Calculated properties

At the DFT-r2SCAN level, pyrochlore yttrium hafnate (No. 227) shows an electronic part of the relative permittivity (ε_el) of 4.20, a min. optical phonon freq. (Γ point) of 48 cm-1, a highest zone-centre phonon wavenumber with the longitudinal-optical (LO) correction of 800 cm-1 and an average polar-mode frequency ⟨ω⟩ of 133 cm-1.
Measurements on PbTiO3 (P4mm) find an electronic permittivity of 6.25. At the r2SCANh level, lead titanate (No. 160) shows an electronic part of the relative permittivity (ε_el) of 6.21, a min. optical phonon freq. (Γ point) of 57 cm-1 and a highest zone-centre phonon wavenumber with the longitudinal-optical (LO) correction of 727 cm-1.
At the DFT-r2SCAN level, Ca7Si16O39 (No. 148) shows an electronic part of the relative permittivity (ε_el) of 2.25, a min. optical phonon freq. (Γ point) of 11 cm-1 and a highest zone-centre phonon wavenumber with the longitudinal-optical (LO) correction of 1249 cm-1.
At the r2SCANh level, Li2Sn2Te3 (No. 166) shows an electronic part of the relative permittivity (ε_el) of 14.26, a min. optical phonon freq. (Γ point) of -15 cm-1 and a highest zone-centre phonon wavenumber with the longitudinal-optical (LO) correction of 326 cm-1.
At the r2SCANh level, ZnBe4(CN2)5 (No. 5) shows an electronic part of the relative permittivity (ε_el) of 3.46, a min. optical phonon freq. (Γ point) of 155 cm-1 and a highest zone-centre phonon wavenumber with the longitudinal-optical (LO) correction of 2327 cm-1.
At the DFT-r2SCAN level, TlLaO3 (Pnma) shows an electronic part of the relative permittivity (ε_el) of 5.52, a min. optical phonon freq. (Γ point) of 33 cm-1 and a highest zone-centre phonon wavenumber with the longitudinal-optical (LO) correction of 552 cm-1.
At the DFT-r2SCAN level, KAl11O17 (No. 194) shows an electronic part of the relative permittivity (ε_el) of 2.71, a lowest optical phonon frequency of 46 cm-1, a highest zone-centre phonon wavenumber with the longitudinal-optical (LO) correction of 1083 cm-1 and a dielectric factor 1/ε∞ − 1/ε0 in the Fröhlich coupling of 0.241.
According to DFT-HSE06, Sc6WO12 (R-3) has an electronic part of the relative permittivity (ε_el) of 4.40, a min. optical phonon freq. (Γ point) of 135 cm-1 and a highest zone-centre phonon wavenumber with the longitudinal-optical (LO) correction of 859 cm-1.
According to DFT-r2SCAN, CsSiI3 (No. 160) has an electronic part of the relative permittivity (ε_el) of 7.59.
At the r2SCANh level, Sr3Ga2As4 (No. 15) shows an electronic part of the relative permittivity (ε_el) of 8.66, a min. optical phonon freq. (Γ point) of 54 cm-1 and a highest zone-centre phonon wavenumber with the longitudinal-optical (LO) correction of 257 cm-1.
At the r2SCANh level, AuScS2 (No. 62) shows an electronic part of the relative permittivity (ε_el) of 7.86, a min. optical phonon freq. (Γ point) of 40 cm-1 and a highest zone-centre phonon wavenumber with the longitudinal-optical (LO) correction of 403 cm-1.
At the PBE0 level, Cs2Rb3KTa2O8 (No. 146) shows an electronic part of the relative permittivity (ε_el) of 2.46, a min. optical phonon freq. (Γ point) of 25 cm-1 and a highest zone-centre phonon wavenumber with the longitudinal-optical (LO) correction of 855 cm-1.
At the PBEsol+U, on the structure from r2SCAN+rVV10 level, LiVS2 (P63/mmc) shows an electronic part of the relative permittivity (ε_el) of 17.50.
According to PBE0, RbSc2NbO6 (No. 148) has an electronic part of the relative permittivity (ε_el) of 3.06, a min. optical phonon freq. (Γ point) of 45 cm-1 and a highest zone-centre phonon wavenumber with the longitudinal-optical (LO) correction of 707 cm-1.
According to PBE0, Ca4ZrTi3Si4O20 (No. 2) has an electronic part of the relative permittivity (ε_el) of 3.62, a min. optical phonon freq. (Γ point) of 69 cm-1 and a highest zone-centre phonon wavenumber with the longitudinal-optical (LO) correction of 1028 cm-1.
According to DFT-r2SCAN, TaO(AsO4) (No. 5) has an electronic part of the relative permittivity (ε_el) of 4.14, a min. optical phonon freq. (Γ point) of 130 cm-1, a highest zone-centre phonon wavenumber with the longitudinal-optical (LO) correction of 1003 cm-1 and an average polar-mode frequency ⟨ω⟩ of 202 cm-1.
At the r2SCANh level, TiTaO3N (No. 4) shows an electronic part of the relative permittivity (ε_el) of 6.77, a min. optical phonon freq. (Γ point) of 121 cm-1 and a highest zone-centre phonon wavenumber with the longitudinal-optical (LO) correction of 982 cm-1.
According to DFT-r2SCAN, orthorhombic Y2W3O12 (Pbcn) has an electronic part of the relative permittivity (ε_el) of 2.65, a min. optical phonon freq. (Γ point) of 30 cm-1 and a highest zone-centre phonon wavenumber with the longitudinal-optical (LO) correction of 1019 cm-1.
At the DFT-r2SCAN level, Zr3SeS5 (No. 31) shows an electronic part of the relative permittivity (ε_el) of 9.12.
At the DFT-r2SCAN level, MgAl2SiP4 (No. 26) shows an electronic part of the relative permittivity (ε_el) of 7.57, a min. optical phonon freq. (Γ point) of 82 cm-1, a highest zone-centre phonon wavenumber with the longitudinal-optical (LO) correction of 515 cm-1 and an average polar-mode frequency ⟨ω⟩ of 412 cm-1.
According to DFT-r2SCAN, Li2AlNb2VO10 (I4/m) has an electronic part of the relative permittivity (ε_el) of 4.60, a lowest optical phonon frequency of -79 cm-1, a highest zone-centre phonon wavenumber with the longitudinal-optical (LO) correction of 1060 cm-1, a greatest of the three principal refractive indices of 2.22 and a largest principal Born effective charge of Nb of 9.86 e.
At the DFT-r2SCAN level, BiMgSiS4 (P4/nnc) shows an electronic part of the relative permittivity (ε_el) of 5.69, a min. optical phonon freq. (Γ point) of 39 cm-1, a highest zone-centre phonon wavenumber with the longitudinal-optical (LO) correction of 552 cm-1, a lowest IR-active phonon frequency of 47 cm-1 and a static birefringence of 1.54.
At the r2SCAN+U level, Ba6Sr4Mg2Ga2OsTa2W3O30 (No. 71) shows an electronic part of the relative permittivity (ε_el) of 6.34, a lowest optical phonon frequency of 60 cm-1, a highest zone-centre phonon wavenumber with the longitudinal-optical (LO) correction of 833 cm-1, a largest principal Born effective charge of W of 17.27 e and a greatest of the three principal refractive indices of 2.98.
According to DFT-PBEsol, ordered Hf0.875Ti0.125O2 (No. 216) has an electronic part of the relative permittivity (ε_el) of 5.40, a min. optical phonon freq. (Γ point) of 87 cm-1, a highest zone-centre phonon wavenumber with the longitudinal-optical (LO) correction of 748 cm-1 and an average polar-mode frequency ⟨ω⟩ of 166 cm-1.